Computed values

Compound; Symmetry; Theory; Calculated density [g/cm3]; Cohesive energy [eV/atom]; DOS at the Fermi level [per eV per atom]
MnCoP; F-43m; DFT-PBE; 6.59; 4.55; 0.82